{"compound": "LaAg4In", "space_group": "F-43m", "method": "DFT-PBEsol", "formation energy [eV/atom]": -0.29}
{"compound": "MgHg2Zn3S6", "space_group": "P3m1", "method": "PET-OMAD-S+D3(BJ) (machine-learned potential)", "formation energy [eV/atom]": -0.73}
{"compound": "Be5Zn", "space_group": "F-43m", "method": "TPSS", "formation energy [eV/atom]": 0.07}
{"compound": "Pd3In2S2", "space_group": "R-3m", "method": "PET-OMAD-S (machine-learned potential)", "formation energy [eV/atom]": -0.52}
{"compound": "Rb3CuI2", "space_group": "Immm", "method": "LAK", "remark": "doubtful: it includes the strain energy of another functional's geometry", "formation energy [eV/atom]": -1.11}
{"compound": "Ba2Ca2SiGeS8", "space_group": "Pm", "method": "r2SCAN+D3(BJ)-ATM", "formation energy [eV/atom]": -1.83}
{"compound": "Mg4Cl3FAt4", "space_group": "I-42m", "method": "rVV10", "formation energy [eV/atom]": -1.46}
{"compound": "In3Ga2AlAs6", "space_group": "P-4m2", "method": "PET-OMat-S (machine-learned potential)", "formation energy [eV/atom]": -0.29}
{"compound": "In2SeS", "space_group": "P2/m", "method": "optB88-vdW", "remark": "doubtful: it includes the strain energy of another functional's geometry", "formation energy [eV/atom]": -0.56}
{"compound": "KGeSb", "space_group": "R3m", "method": "PBEsol+D3(BJ)", "remark": "doubtful: it includes the strain energy of another functional's geometry", "formation energy [eV/atom]": -0.25}
{"compound": "Bi6O8S", "space_group": "R-3", "method": "DFT-r2SCAN", "formation energy [eV/atom]": -1.18}
{"compound": "Sc3SiC", "space_group": "Pm-3m", "method": "DFT-PBEsol", "formation energy [eV/atom]": -0.74}
{"compound": "Zr4SiC2P", "space_group": "P-6m2", "method": "DFT-PBEsol", "formation energy [eV/atom]": -1.02}
{"compound": "Mg6Si2N", "space_group": "Fm-3m", "method": "DFT-PBEsol", "formation energy [eV/atom]": -0.28}
{"compound": "Mg2YNi2", "space_group": "I4/mmm", "method": "PET-OMat-S (machine-learned potential)", "formation energy [eV/atom]": -0.22}
{"compound": "Zr2VZn", "space_group": "P4/mmm", "method": "rSCAN", "remark": "doubtful: it includes the strain energy of another functional's geometry", "formation energy [eV/atom]": -0.06}